Calculations on rhombohedral KTlO₂ in R3̄m with r2SCAN yield an energy of formation of -1.18 eV per atom.

With r2SCAN, we obtain for cubic BiZn₁₆S₁₅ in I4̄3m (spin-restricted) an energy of formation of -0.85 eV per atom.

With r2SCAN, we obtain for tetragonal YMg₂Ge₂ in P4/mmm an energy of formation of -0.51 eV per atom.

Calculations on orthorhombic Y₂Ir₂Cd in Immm with r2SCAN yield an energy of formation of -0.76 eV per atom.

Calculations on orthorhombic CaRhSn₂ in Cmcm with r2SCAN+rVV10 yield an energy of formation of -0.72 eV per atom.

Calculations on cubic Cu₂₆Pb in Fm3̄m with PBEsol yield an energy of formation of 0.06 eV per atom.

Calculations on orthorhombic Lu₂Ir₂Ga in Immm with r2SCAN yield an energy of formation of -0.98 eV per atom.